First-principles data

* rhombohedral Ca2Zr7O16 in R-3, no. 148, neutral Zr-site vacancy, 18f position, fractional coordinates 0.0, 0.37, 0.89, zirconium-rich environment: DFT (r2SCAN) unrelaxed defect formation energy 18.18 eV, net moment change 2 Bohr magnetons
* rhombohedral Y3MnFe8 in R3m, no. 160: r2SCAN + spin-orbit coupling m_orb(Mn) for M ∥ c 0.001 Bohr magnetons, orbital moment per Mn atom (M ∥ a) 0.003 Bohr magnetons
* tetragonal perovskite PbTiO3, neutral Ti-site vacancy, at the Ti-rich extreme: DFT (r2SCAN) unrelaxed defect formation energy 16.36 eV
* orthorhombic ZnAlON in Pca2_1, no. 29: DFT (r2SCAN) (remark: signs depend on the cell's orientation) SHG coefficient d33 -0.29 pm/V
* monoclinic FeBAs2O6 in C2/c, no. 15: r2SCAN + spin-orbit coupling μ_orb of Fe (spins ∥ [0.13 0 1]) 0.018 Bohr magnetons, Fe orbital moment for magnetization along the b axis 0.018 Bohr magnetons
* BaInCr2O8 in P-3: hybrid DFT (HSE06) largest sphere-integrated Cr moment magnitude 0.77 Bohr magnetons
* cubic Y3Al5O12 (110)/cubic ZnSe2 (110) interface: r2SCAN+rVV10 ideal work of separation (W_sep) 1.09 J m⁻², interfacial dipole energy -1.29 eV
* LaAu2GaSi in P4/nmm: DFT (r2SCAN) zz component of the Si electric-field-gradient tensor in its principal axis system 0.64 ×10²¹ V/m²
* tetragonal Zr5Mn4Cu in P4/mmm, no. 123: r2SCAN + spin-orbit coupling MAE per unit volume 0.32 MJ/m³, MAE 0.094 meV per magnetic atom
* triclinic RbVO2(IO3)2 in P-1, no. 2: DFT (r2SCAN) root-mean-square displacement of iodine atoms along a at 298 K 0.104 Å, root-mean-square displacement of iodine atoms along b at 298 K 0.114 Å, rms vibrational amplitude of iodine in the c direction at 298 K 0.116 Å, root-mean-square displacement of oxygen atoms along a at 298 K 0.129 Å, root-mean-square displacement of oxygen atoms along b at 298 K 0.146 Å, rms vibrational amplitude of oxygen in the c direction at 298 K 0.149 Å
* rhombohedral ordered LiTa0.125Nb0.875O3 in R3, no. 146, Ti atom occupying a Ta lattice site, optimal growth conditions for forming the defect: r2SCAN with HSE06 band edges (remark: further charges may be stable) formation energy at the VBM for charge state +3 -1.94 eV, formation energy at the VBM for charge state +2 -0.83 eV
* monoclinic Mg7Si8O22(O2) in C2/m, no. 12, free holes: HSE06 + spin-orbit coupling (remark: The holes are so heavy that they may hop rather than move in bands, which the calculation assumes) Seebeck coefficient S at T = 900 K and doping concentration 1e+21 cm⁻³ 109 μV/K
* monoclinic Y(SeO3)F in P2_1/m, no. 11, O-on-F antisite: r2SCAN with HSE06 band edges ZPL of the conduction-band-to-defect transition (initial charge state 0) 3.95 eV
* rhombohedral NiRuRhIr in R3m, no. 160: DFT (r2SCAN) Ir quadrupolar coupling constant C_Q (absolute value) 80.5 MHz, highest zero-field quadrupole resonance frequency of the Ir nuclei 40.2 MHz
* monoclinic Ca3IrO6 in P2_1/c, no. 14, Ir-193 Mossbauer data: DFT (r2SCAN) asymmetry parameter of the electric field gradient at Ir 0.66
* rhombohedral PtSe2 in R-3m, no. 166: r2SCAN + spin-orbit coupling (remark: The undoped crystal's own electrons and holes change the coefficient by 10 μV/K or more up to 10¹⁹ per cm³ at 300 K, up to 10²⁰ at 600 K and up to 10²⁰ at 900 K, and the second set's often at heavier doping and lower temperature too. Those values, of which some even have their sign reversed, hang on the gap, and on giving electrons and holes the same relaxation time. r2SCAN usually makes a gap too narrow. HSE06 gives these bands a gap of 0.46 eV) thermopower of the undoped material at 900 K assuming DOS-proportional scattering -4 μV/K
* zinc-blende Ge0.5Si0.5, W interstitial defect: DD-RSH-CAM transition level ε(+1/0) measured from the VBM 0.35 eV, transition level ε(+1/0) measured down from the CBM 0.65 eV
* hexagonal V3AuC2 in P6_3/mmc, no. 194: DFT (r2SCAN) zz component of the Au electric-field-gradient tensor in its principal axis system -16.4 ×10²¹ V/m², asymmetry parameter of the electric field gradient at Au 0.00, Au quadrupolar coupling constant C_Q (absolute value) 217 MHz, highest zero-field quadrupole resonance frequency of the Au nuclei 108 MHz
* monoclinic In4GaSn in C2/m, no. 12: DFT (r2SCAN) energy above the hull (EAH) 71 meV atom⁻¹
* Zr2Co3Ni in R-3m: DFT (r2SCAN) Curie temperature 532 K, spin-wave exchange stiffness D 258 meV Å², exchange stiffness constant 4.1 pJ/m
* Cs2AgF6 in I4/mmm: DFT (r2SCAN) electron effective mass 6.20 m_0
* ZnAu2F8 in C2/m, 197Au Mössbauer spectrum: r2SCAN+rVV10 Au quadrupole splitting -3.30 mm/s, zz component of the Au electric-field-gradient tensor in its principal axis system -31.1 ×10²¹ V/m², asymmetry parameter of the electric field gradient at Au 0.04
* monoclinic ordered MgSiAs1.5P0.5 in C2, no. 5: DFT (r2SCAN) root-mean-square displacement of arsenic atoms along a at 298 K 0.098 Å, root-mean-square displacement of arsenic atoms along b at 298 K 0.089 Å, rms vibrational amplitude of arsenic in the c direction at 298 K 0.089 Å, root-mean-square displacement of phosphorus atoms along a at 298 K 0.087 Å, root-mean-square displacement of phosphorus atoms along b at 298 K 0.087 Å, rms vibrational amplitude of phosphorus in the c direction at 298 K 0.089 Å
* monoclinic CaP2 in P2_1/c, no. 14: r2SCAN + spin-orbit coupling (remark: The undoped crystal's own electrons and holes change the coefficient by 10 μV/K or more up to 10¹⁸ per cm³ at 900 K, and the second set's often at heavier doping and lower temperature too. Those values hang on the gap, and on giving electrons and holes the same relaxation time. r2SCAN usually makes a gap too narrow. HSE06 gives these bands a gap of 1.52 eV) thermopower of the undoped material at 600 K assuming DOS-proportional scattering 537 μV/K, thermopower of the undoped material at 900 K assuming DOS-proportional scattering 364 μV/K
* thiospinel CuIr2S4 in Fd-3m: DFT (r2SCAN) zz component of the Ir electric-field-gradient tensor in its principal axis system -11.2 ×10²¹ V/m², asymmetry parameter of the electric field gradient at Ir 0.00, Ir quadrupolar coupling constant C_Q (absolute value) 221 MHz, highest zero-field quadrupole resonance frequency of the Ir nuclei 110 MHz
* monoclinic FeIr2Pt in P2/m, no. 10: DFT (r2SCAN) asymmetry parameter of the electric field gradient at Fe 0.13, zz component of the Pt electric-field-gradient tensor in its principal axis system 5.89 ×10²¹ V/m², asymmetry parameter of the electric field gradient at Pt 0.88
* tetragonal Cu2MgSnSe4 in P-42m, no. 111: HSE06 + spin-orbit coupling thermopower of the undoped material at 300 K assuming DOS-proportional scattering -690 μV/K, thermopower of the undoped material at 600 K assuming DOS-proportional scattering -362 μV/K, thermopower of the undoped material at 900 K assuming DOS-proportional scattering -251 μV/K
* rhombohedral Na4Bi3MnS8 in R-3m, no. 166: hybrid DFT (HSE06) computed band gap 0.15 eV
* CaPt6CuB2 in P6/mmm: DFT (r2SCAN) zz component of the B electric-field-gradient tensor in its principal axis system -0.18 ×10²¹ V/m²
* tetragonal RuAsO4 in I4_1md, no. 109: DFT (r2SCAN) 1D u_rms(Ru) at 0 K 0.028 Å, 1D u_rms(As) at 0 K 0.033 Å, 1D u_rms(O) at 0 K 0.052 Å
* triclinic BiZn2VO6 in P-1, no. 2, Mo atom occupying a vanadium lattice site, optimal growth conditions for forming the defect: r2SCAN with HSE06 band edges defect formation energy at mid-gap 0.04 eV
* Ga0.8125Al0.1875N/Al0.6875In0.3125N interface, pseudomorphic on GaN(10−10): HSE06 + spin-orbit coupling (remark: the electron barrier from the first layer into the second missed its lab check) computed band gap of Al0.6875In0.3125N 3.229 eV